First-principles data

ruthenium (0001) bearing a complete H adlayer in the fcc positions, surface Ru atom (bonded to 3 H and 9 Ru, and to Zr of the adsorbate; level with the adsorbate-free surface's top heavy atom) beside intact adsorbed Zr(NMe2)4, adsorbate coverage of 0.99 per nm² by r2SCAN on r2SCAN+rVV10 geometries (remark: partly dissociated, with a bond stretched by over 18%; a bond of the surface opens) => ground-state QTAIM charge of Ru 0.18 e, Bader charge on Ru in the core-hole state, including the charge of the hole -0.13 e